YAgGe2S4 (No. 10) by LDA → formation energy -0.85 eV/atom
rubidium orthovanadate (Rb3VO4) (No. 121) by PBEsol → lowest optical phonon at the zone centre (negative if imaginary) 32.21 cm⁻¹, mean electronic relative permittivity 2.723, long-wavelength refractive index (mean over directions) 1.650, birefringence (extraordinary less ordinary index) 0.001
Y2Fe4Si3Ge (No. 38) by r2SCAN → lattice constant a 5.611 Å, lattice constant b 5.609 Å, lattice constant c 9.526 Å, density 6.183 g/cm³, mean distance to the nearest neighbour 2.410 Å, shortest distance from Si to its first shell of neighbours 2.234 Å
copper gallium germanide (CuGaGe) (No. 216) by PBEsol → density of states within about 0.2 eV of the Fermi level 0.330 states/eV per atom, mean Fermi velocity 10.94 10⁵ m/s, shear modulus (Hill average) 25.67 GPa, Young's modulus (Hill average) 70.60 GPa, elastic constant C11 120.3 GPa, elastic constant C12 81.02 GPa